Calculated properties

We ran HSEsol on the (001) surface of GePdY₂ in P2₁/m, monoclinic (14.5 Å thick layer) and found that its workfunction is 2.48 eV.
We ran r²SCAN+SOC on the (001) surface of Ti8Nb in I4/mmm (8.0 Å film) (remark: doubtful: it includes the strain energy of another functional's geometry) and found that its specific surface energy is 1.81 J/m².
We ran optB88-vdW on B27 SiTi and found that its calculated band gap is 0.00 eV. In experiments on it, the band gap is 0 eV (metallic, no gap).
We ran r2SCAN on Ir₃Mo in P6₃/mmc, hexagonal and found that its near-Fermi-level density of states (DOS, window half-width ≈ 0.4 eV) is 0.624 states/eV per atom.
When Au substituting for Ni (Au_Ni) in BaNiO₃ in P6₃mc, hexagonal (1 of 6 replaced) is calculated with optB88-vdW, the net spin magnetization integrated over the cell is 1 Bohr magnetons and the largest local spin magnetic moment μ_spin is 0.324 Bohr magnetons.
We ran HSE06 on Fe substituting for Ni (Fe_Ni) in B₂NiO₆Si in R3̄, rhombohedral (1 of 7 replaced) (remark: doubtful: it includes the strain energy of another functional's geometry) and found that its substitution energy E_sub is -0.17 eV.
We ran r2SCAN on CuGd₃O₆ in P1̄, triclinic and found that its cell volume per atom is 13.4 Å3/atom.
When the (001) surface of GaRh₅Y₆ in Immm, orthorhombic (7.2 Å thick layer) is calculated with r2SCAN, the calculated band gap is 0.00 eV.
We ran r2SCAN on the (11-20) surface of Sc2BiSe in R3m (7.8 Å film) and found that its ionisation energy is 3.88 eV.
We ran SOGGA on the (110) surface of AuGa₃Sc₄ in P4/mmm, tetragonal (11.8 Å thick layer) (remark: doubtful: it includes the strain energy of another functional's geometry) and found that its specific surface energy is 1.40 J/m².
When a neutral Fe vacancy in FeSb2O6 in P42/mnm (36-atom cell, from the pure elements) is calculated with PBEsol, the defect formation enthalpy ΔH_f is 2.38 eV.
When a neutral Ga antisite on the Si site (Ga_Si) in CoGaRuSi in F4̄3m, cubic (32-atom cell, chemical potentials of the pure elements) is calculated with r2SCAN, the defect formation enthalpy ΔH_f is -0.09 eV.
We ran HSE06 on Rh substituting for Ir (site 1 of 3) in MgSc6Ir5 in C2/m (1 in 10) and found that its near-Fermi-level density of states (DOS, window half-width ≈ 0.4 eV) is 0.277 states/eV per atom.
When a neutral C self-interstitial (Cᵢ) in C₈Nb₃Ta₄V in P2/m, monoclinic (32-atom cell, chemical potentials of the pure elements) is calculated with PET-OMAD-S (machine-learned potential), the defect formation enthalpy ΔH_f is 3.46 eV.
We ran r2SCAN on a (101̄0)-oriented film of PdSe₂Zr₆ (~13 Å thick, indexed on the ordered crystal's axes, outermost Zr replaced by Ti) (remark: doubtful) and found that its workfunction is 3.27 eV.
When a (0001)-oriented film of Ca₃Mg₄Y₂ (film thickness ~10 Å, plane indexed on the ordered lattice) is calculated with r2SCAN, the workfunction is 2.59 eV.
When B₄Fe₃ in Immm, orthorhombic is calculated with PET-OMat-S (machine-learned potential), the G_H is 125.3 GPa, the E_Hill is 326.3 GPa, the Poisson's ratio ν_H in the Hill approximation is 0.302, the longitudinal wave velocity of the polycrystalline aggregate is 8.213 km s⁻¹, the polycrystalline shear wave velocity is 4.374 km s⁻¹ and the elastic-constant Debye temperature T_D is 738.9 K.
When Ag substituting for Cu (Ag_Cu) in ordered CuAlSe₁.₅Te₀.₅ in C2, monoclinic (25% Ag-doped) is calculated with PBEsol, the calculated largest energy gap near the Fermi level is 0.824 eV and the calculated electronic gap between occupied and empty levels is 0.824 eV.
When a neutral As vacancy in half-Heusler ZrIrAs in F-43m (48-atom cell, from the pure elements) is calculated with PBEsol, the defect formation enthalpy ΔH_f is 4.91 eV.
We ran HSE06 on the (110) surface of LaZn₄ in Cmcm, orthorhombic (5.3 Å thick layer) (remark: doubtful: it includes the strain energy of another functional's geometry) and found that its specific surface energy is 0.99 J/m².
When Cu8Si3Ge in I4mm is calculated with PBEsol, the near-Fermi-level density of states (DOS, window half-width ≈ 0.4 eV) is 0.323 states/eV per atom and the mixing energy relative to Cu₂Ge and Cu₂Si in the P4/nmm structure is 3.733 meV/atom.
When the (101̄0) surface of IrPZr in P6̄2m, hexagonal (16.6 Å thick layer) is calculated with PBEsol (remark: doubtful: the cell's symmetry or starting geometry may have kept it from a lower structure), the specific surface energy is 2.36 J/m².
When S₄VW in P6̄m2, hexagonal is calculated with rev-vdW-DF2, the near-Fermi-level density of states (DOS, window half-width ≈ 0.4 eV) is 0.320 states/eV per atom, the spin polarization ratio near the Fermi energy is -17.07 % and the largest local spin magnetic moment μ_spin is 0.639 Bohr magnetons.
When a neutral Cu interstitial in CrAlF6 in R-3 (32-atom cell) is calculated with PBEsol, the calculated largest energy gap near the Fermi level is 1.022 eV and the calculated electronic gap between occupied and empty levels is 0.000 eV.